r2SCAN gives monoclinic Co₁₆MoFe (C2/m) (remark: doubtful) a ΔEf of 0.04 eV/atom.